Calculated properties

COOH(ad) on a Ru(10-15) slab preloaded with 1.8 acac ligands per nm², 1.69 nm² cell, acac: acetylacetonate by rev-vdW-DF2 (remark: this method missed its lab check on clean surfaces; the clean surface's cell may differ in width) => shift in adsorption energy vs. the clean surface (positive if weaker) -0.42 eV
adsorbed MoO2F2 on Mo(110) with preadsorbed CO at 10.7 per nm², supercell area of 1.12 nm² by optB88-vdW//rev-vdW-DF2 (remark: the same calculation in rev-vdW-DF2 missed its lab check on clean surfaces; it may split as it lands) => shift in adsorption energy vs. the clean surface (positive if weaker) 1.87 eV